Sc₂GaAlO₆ (space group Cm, no. 8) | mBJ (remark: doubtful) | hole conductivity effective mass (directional harmonic mean) 2.173 mₑ
B2 caesium bromide, under 2 GPa | PBE+D3(BJ) | hole conductivity effective mass (directional harmonic mean) 0.972 mₑ
LuScSi2O7 (space group C2), +1.2% biaxial strain in the (100) plane | DFT-PBEsol (remark: doubtful) | hole conductivity effective mass (directional harmonic mean) 2.870 mₑ
Al₆P₂NAs₃ (space group P31m, no. 157) | DFT-PBE | hole conductivity effective mass (directional harmonic mean) 0.319 mₑ | modulus of rigidity (Hill average) 46.35 GPa | Young's modulus (Voigt–Reuss–Hill average) 117.3 GPa | C11 151.3 GPa | C12 56.31 GPa
Na₂TaO₃ (space group C2/m, no. 12) | DFT-r2SCAN | hole conductivity effective mass (directional harmonic mean) 1.826 mₑ
Ba₂TiSnO₆ (space group P4/mmm, no. 123), (110) biaxial strain, ε∥ = +2%, ε⊥ = 0 | SCAN | hole conductivity effective mass (directional harmonic mean) 1.221 mₑ
BaSnO2 (space group P4mm) | SCAN (remark: doubtful) | hole conductivity effective mass (directional harmonic mean) 0.880 mₑ
BaAl₂ZrO₆ (space group R32, no. 155) | DFT (LDA) | hole conductivity effective mass (directional harmonic mean) 1.045 mₑ